Task: estimate the r²SCAN result for a Si dangling bond (backed by three O) with As in place of the Si near the interface of SiO2 on Si(001) (3.1 Å into the amorphous SiO2 from interface 1) (remark: one site in one model; not checked against measurements).
Answer: passivation reaction energy (negative if exothermic) exchanging atoms with grey As and Si (Fermi level at mid-gap of Si) 1.77 eV